First-principles data

Task: estimate the optB88-vdW//rev-vdW-DF2 result for the reaction SiF* + H* → HF* + Si* on Si-terminated HfSi(210) (axes b < c < a) (remark: not checked against measurements).
Answer: reaction energy (each species adsorbed separately) 0.87 eV

Q: What does rev-vdW-DF2 give for the splitting of surface-bound CH2C into adsorbed CHC and one hydrogen adatom on the aluminum-terminated (110) face of Al3Ti precovered with 10.7 carbon atoms per square nanometer (supercell area of 1.4 nm²) (remark: not checked against measurements; the surface itself rearranges; the layer rearranges into a lower form than its reference; the layer rearranges into a higher form than its reference, and a lower one may exist; the layer has a lower arrangement that the search missed; may include a further rebuilding of the surface)?
A: The reaction energy (each species adsorbed separately) is -0.22 eV.

Q: What does PBE0-D3(BJ) on r²SCAN+rVV10 geometries give for the reaction Si-O + NH3 → Si-NH2 + H-O of one molecule with one Si-O bond in amorphous SiO2 of low density (at one 1.63 Å bond picked as typical, with the attacked Si bonded to 4 O, and the leaving O to 2 Si at an angle of 127° to the bond) (remark: the same calculation in r2SCAN+rVV10 missed its lab check on reaction energies; the glass is a bond-switching model)?
A: The reaction energy (from the free gas and the empty glass, negative if favourable) is 0.71 eV.

Q: What does rev-vdW-DF2//r²SCAN+rVV10 give for the reaction H2O(g) → OH* + H* (dissociative adsorption) at two neighbouring top atoms (bare Si and bare Si) on 4H-SiC(0001) with all other sites capped by H (0.98 nm² supercell) (remark: not checked against measurements; its electronic state is in doubt)?
A: The reaction energy (from the separated reactants to the product) is -4.03 eV.

Task: estimate the rev-vdW-DF2 on r²SCAN+rVV10 geometries result for the reaction Y-O + NH3 → Y-NH2 + H-O of one molecule with one Y-O bond in glassy Y2O3 (for one 2.19 Å Y–O bond chosen for its low-energy transition state, attacked Y coordinated by 6 O, leaving O by 3 Y, Y–O–Y angles 113° and 124° to that bond) (remark: the same calculation in r2SCAN+rVV10 missed its lab check on reaction energies; a learned potential made the glass; other bonds change too; the search is unsure in glasses with a metal; the attacked bond doesn't fully break; includes a lasting rearrangement of the glass).
Answer: reaction energy (from the free gas and the empty glass, negative if favourable) -0.21 eV

Task: estimate the r²SCAN+rVV10//rev-vdW-DF2 result for NH2NH* → NH2* + NH* on Ir(100) (remark: not checked against measurements).
Answer: reaction energy (each species adsorbed separately) -1.69 eV

Q: What does rev-vdW-DF2 give for Rh(CH2CHCH2)3(a) → Rh(CH2CHCH2)2(CH2CHCH)(a) + H(a) on the Rh(111) facet (remark: this method puts whole depositions too far uphill)?
A: The reaction energy (each species adsorbed separately) is -1.83 eV.

Q: What does rev-vdW-DF2 give for the reaction HCHO* → CH2* + O* on Ru(0001) precovered with 5.9 CH3 per nm² (1.02 nm² cell) (remark: not checked against measurements)?
A: The reaction energy (each species adsorbed separately) is -0.92 eV.

Task: estimate the rev-vdW-DF2//r²SCAN+rVV10 result for the reaction O-H* + AlBr3 → O-AlBr2* + HBr (first ligand exchange) on α-Al2O3(0001), hydroxylated, 15.3 bridging OH groups/nm² (1.37 nm² supercell) (remark: not checked against measurements).
Answer: reaction energy (from the separated reactants to the separated products, at the best site found) -1.72 eV

Task: estimate the r²SCAN on r²SCAN+rVV10 geometries result for the reaction Ge-Ge + HCl → Ge-Cl + H-Ge of one molecule with one Ge-Ge bond in glassy GeSe (minimum from a search over such bonds) (remark: the same calculation in r2SCAN+rVV10 missed its lab check on reaction energies; a learned potential made the glass).
Answer: reaction energy (from the free gas and the empty glass, negative if favourable) -0.16 eV

Q: What does optB88-vdW//rev-vdW-DF2 give for the reaction Al(C2H5)(Cp)* → Al(Cp)* + C2H5* on Al-terminated Ni2Al3(10-11) (remark: this method puts whole depositions too far uphill; an adsorbate's ring lies on the surface, and has nearly left its metal)?
A: The reaction energy (each species adsorbed separately) is -0.09 eV.

Q: What does r²SCAN+rVV10//rev-vdW-DF2 give for the elementary step H2* → 2 H* on the Al/Sc-terminated (111) surface of Al3Sc bearing 4.3 preadsorbed N(CH3)2 per nm² (supercell area of 1.16 nm²) (remark: not checked against measurements)?
A: The reaction energy (each species adsorbed separately) is -0.40 eV.

Q: What does r²SCAN+rVV10//rev-vdW-DF2 give for splitting of CH2CN* into CH2* + CN* on the mixed nickel/silicon-terminated NiSi(111) surface (remark: not checked against measurements)?
A: The reaction energy (each species adsorbed separately) is 0.27 eV.

Q: What does HSE06-D3(BJ)//r²SCAN+rVV10 with a ωB97M-V cluster correction give for the etch step (*Ge)GeF3 + HF(g) + H2O(g) → *GeH + GeF4(g) + H2O(g) (HF breaking the last Ge-Ge back bond, with H2O as the proton's relay; once the site has reacted with 2 HF) on Ge(111) surface with each topmost Ge atom bonded to one H atom (cell area 1.25 nm²) (remark: not checked against measurements; may include the relief of strain in an etched pit; other bonds change too)?
A: The reaction energy (from the separated reactants to the adsorbed products, before desorption) is 0.38 eV.

Q: What does HSE06-D3(BJ)//r²SCAN+rVV10 give for the ligand transfer F* + HCOOH → HCOO* + HF, which hands HCOO to a top Zr atom (originally bonded to 6 F) on β-ZrF4(-111) (1.80 nm² cell) (remark: not checked against measurements; the product has a lower form)?
A: The reaction energy (from the separated reactants to the separated products) is 0.57 eV and the desorption energy of the gaseous product is 0.22 eV.

Task: estimate the rev-vdW-DF2 result for the splitting of surface-bound Si2H6 into adsorbed SiH3SiH2 and one hydrogen adatom on the silicon-terminated (10-12) face of TaSi2 precovered with 6.5 iodine atoms per square nanometer (supercell area of 1.53 nm²) (remark: not checked against measurements; the surface itself rearranges; an adsorbed state may be short-lived; the search may have missed a lower arrangement of the layer).
Answer: reaction energy (each species adsorbed separately) 0.79 eV

Task: estimate the RPBE//rev-vdW-DF2 result for the CH3C(CH)O* → CH2C(CH)O* + H* step on the (001) face of Al/Cu-terminated η2-CuAl, indexed with b < c < a (remark: not checked against measurements).
Answer: reaction energy (each species adsorbed separately) 0.63 eV

Task: estimate the RPBE//rev-vdW-DF2 result for splitting of Ru(C2H5)Cl(CO)3* into RuCl(CO)3* + C2H5* on the mixed aluminum/ruthenium-terminated RuAl(110) surface (remark: this method puts whole depositions too far uphill; a ligand is bound by another atom than usual).
Answer: reaction energy (each species adsorbed separately) 0.02 eV

Task: estimate the optB88-vdW//rev-vdW-DF2 result for the reaction Al(CH3)* + H* → Al* + CH4* on Al-terminated D023-ZrAl3(110) (remark: this method puts whole depositions too far uphill).
Answer: reaction energy (each species adsorbed separately) 0.01 eV

Task: estimate the rev-vdW-DF2 result for the decomposition of CH3CH2CH2CH2* into CH3CH2CH2CH* and H* over Si/Ti-terminated TiSi2(131) in the C54 phase (lattice constants ordered a < b < c) (remark: not checked against measurements).
Answer: reaction energy (each species adsorbed separately) -0.05 eV

Q: What does HSE06-D3(BJ)//r²SCAN+rVV10 give for the ligand transfer O* + Hacnac → O-H* + acnac* (acnac = 4-iminopent-2-en-2-olate), which hands acnac to a top Mg atom (originally bonded to 5 O) on (100)-oriented MgO with a clean surface (1.41 nm² supercell) (remark: not checked against measurements; the ligand ends on another atom)?
A: The reaction energy (from the separated reactants to the product) is -1.07 eV.

Task: estimate the ωB97M-V//r²SCAN+rVV10 result for the reaction O-GaEt2* + OH → O-GaEt(OH)* + Et (ligand's substitution by a radical; following O-H* + GaEt3 → O-GaEt2* + C2H6; the grafted Ga is bonded to one O and one OH of the surface) on (010)-oriented β-Ga2O3 with a hydroxylated surface, 5.8 terminal and 5.8 bridge-bonded OH per nm² (1.37 nm² supercell) (remark: not checked against measurements).
Answer: reaction energy (from the separated reactants to the separated products) -1.77 eV, reaction energy (from the separated reactants to the separated products, at the best site found) -2.42 eV, reaction energy (from the separated reactants to the adsorbed products, before desorption) -2.13 eV and desorption energy of the gaseous product 0.36 eV

Q: What does r²SCAN+rVV10//rev-vdW-DF2 give for the reaction MoO2(acac)2* → MoO2(CH3C(O)CHC(CH2)O)(acac)* + H* on Mo(111) (acac: acetylacetonate) (remark: this method puts whole depositions too far uphill)?
A: The reaction energy (each species adsorbed separately) is -1.42 eV.

Task: estimate the rev-vdW-DF2 result for SiHF3(a) → SiF3(a) + H(a) on the Pt(111) facet (remark: not checked against measurements).
Answer: reaction energy (each species adsorbed separately) -1.49 eV

Q: What does r²SCAN on r²SCAN+rVV10 geometries give for the reaction Si-O + HF → Si-F + H-O of one molecule with one Si-O bond in glassy CaMgSi2O6 (one 1.91 Å bond screened for low product energy, nearest neighbours 5 O for the attacked Si and 2 Si plus 1 Mg for the leaving O, whose remaining bonds lie 93° and 138° from this one) (remark: the same calculation in r2SCAN+rVV10 missed its lab check on reaction energies; a learned potential made the glass; other bonds change too; the search is unsure in glasses with a metal; the molecule splits at another bond first)?
A: The reaction energy (from the free gas and the empty glass, negative if favourable) is -1.26 eV.

Q: What does rev-vdW-DF2//r²SCAN+rVV10 give for the reaction Me* + H* → CH4 (ligand's removal by adsorbed hydrogen; following CH4 → Me* + H*) on pristine Co(0001) surface (0.84 nm² supercell) (remark: not checked against measurements)?
A: The reaction energy (to the separated products) is 0.18 eV, the reaction energy (to the adsorbed products, before desorption) is 0.07 eV and the desorption energy of the gaseous product is 0.11 eV.

Q: What does optB88-vdW//rev-vdW-DF2 give for Al(CH3)2* + NiCl2* → Al(CH3)2Cl* + NiCl* on NiAl(100) (Al termination) (remark: this method puts whole depositions too far uphill)?
A: The reaction energy (each species adsorbed separately) is -0.03 eV.

Task: estimate the rev-vdW-DF2//r²SCAN+rVV10 result for the etch step (*Si)2(*SiI)SiI + Br(g) → (*Si)2SiIBr + *SiI• (Br• breaking the Si-Si dimer bond) on Si(100)-(2×1) passivated with one I per dimer atom (two per dimer) (1.18 nm² supercell) (remark: not checked against measurements; includes the strain of a crowded layer; other bonds change too; without the halogen atom's spin-orbit coupling).
Answer: reaction energy (from the separated reactants to the product, at the best site found) -0.13 eV

Q: What does RPBE//rev-vdW-DF2 give for splitting of CH2CH* into CH2* + CH* on the mixed hafnium/nitrogen-terminated HfN(100) surface (remark: not checked against measurements)?
A: The reaction energy (each species adsorbed separately) is 1.31 eV.

Q: What does PBE0-D3(BJ) on r²SCAN+rVV10 geometries give for the reaction Si-C + HBr → Si-Br + H-C of one molecule with one Si-C bond in amorphous organosilica (SiCOH) with a quarter of its siloxane linkages replaced by Si-CH2-Si (represented by Si32C16O48H32) (one bond selected for low E_product, r = 1.87 Å, θ(Si–C–X) = 103°/114°/116°, nearest neighbors of attacked Si: 2 O and 2 C, of leaving C: 2 H and 2 Si) (remark: the same calculation in r2SCAN+rVV10 missed its lab check on reaction energies; the glass is a bond-switching model)?
A: The reaction energy (from the free gas and the empty glass, negative if favourable) is -1.20 eV.

Task: estimate the optB88-vdW//rev-vdW-DF2 result for SiH2Cl2(ads) → SiHCl2(ads) + H(ads) on Si-terminated Mo3Si(110), CO-precovered at 3.0 nm⁻² (supercell area of 1.35 nm²) (remark: not checked against measurements; an adsorbed state may be short-lived; it may split as it lands).
Answer: reaction energy (each species adsorbed separately) 0.14 eV

Task: estimate the r²SCAN+rVV10 result for the etch step *Ni + *Br → NiBr(g) (the Ni is an adatom, and takes Br from the terrace) on Ni(111) + 1.2 Br nm⁻² (terrace) (0.83 nm² supercell) (remark: not checked against measurements).
Answer: reaction energy (to the adsorbed products, before desorption) -0.01 eV